Simulation summary

Task: estimate the SevenNet-l3i5 (machine-learned potential) result for GeSi5N8 [I-4] (+0.8% biaxial strain in the (001) plane).
Answer: E(ε) − E(0) 1.420 meV per atom and average in-plane stress (tensile positive) 2.792 GPa

Q: What does PET-MAD-S 1.6 (machine-learned potential) give for Y2ScInN4 [C2/m] (-1% biaxial strain in the (100) plane)?
A: The atomic volume is 13 Å³ per atom.

Q: What does GGA-PBEsol give for ZrMoCo₄ [F4̄3m, no. 216]?
A: The heat of formation is -0.1 eV/atom.

Q: What does GGA-PBEsol give for Li₃Al [I4/mmm, no. 139]?
A: The atomic volume is 17 Å³ per atom.

Q: What does PET-MAD-S 1.6 (machine-learned potential) give for chalcopyrite-type LiPN₂ ((001) in-plane biaxial strain of -1.5%)?
A: The E(ε) − E(0) is 2.054 meV per atom and the average in-plane stress (tensile positive) is -2.403 GPa.

Q: What does GGA-PBEsol give for Sr₂PdZnSi₆ [Cm, no. 8] (P = 20 GPa)?
A: The density of states within about 0.2 eV of the Fermi energy is 0.218 states/eV per atom.

Q: What does PET-OMat-S (machine-learned potential) give for SnHfO₂S [P4/mmm, no. 123] (P = 6 GPa)?
A: The atomic volume is 17 Å³ per atom.

Task: estimate the rigid-ion Morse (force field) result for Ba₂ZrTiO₆ [P4/mmm, no. 123] (+3% axial strain in the [001] direction) (remark: doubtful).
Answer: E(ε) − E(0) 8.708 meV per atom and tension-positive uniaxial stress 6.420 GPa